Calculated properties

1. amorphous Ga-Zn oxide (Ga:Zn = 1:1), O atom (bonded to 1 Ga and 2 Zn; 3.18 Å from the defect) at interstitial H (charge -1; as a hydroxyl; nearest metals Zn at 2.4 Å, Zn at 2.4 Å, Zn at 2.6 Å, Zn at 2.7 Å and Zn at 3.2 Å): r2SCAN (remark: such values missed their lab check; a learned potential made the glass; metals trap two of the electrons; includes a lasting rearrangement of the glass) ¹⁷O QCC (C_Q) 4.95 MHz, electric-field-gradient (EFG) asymmetry η 0.60
2. gallium zinc oxide (amorphous, 2 Ga per 1 Zn), O atom (bonded to 2 Ga and 1 Zn; 2.40 Å from the defect) at interstitial H (charge -1; as H on metal; nearest metals Ga at 1.6 Å, Ga at 2.5 Å, Zn at 2.6 Å, Ga at 2.9 Å and Ga at 3.1 Å): r2SCAN (remark: such values missed their lab check; a learned potential made the glass; usually not the lowest form at this charge) ¹⁷O QCC (C_Q) 5.76 MHz, electric-field-gradient (EFG) asymmetry η 0.89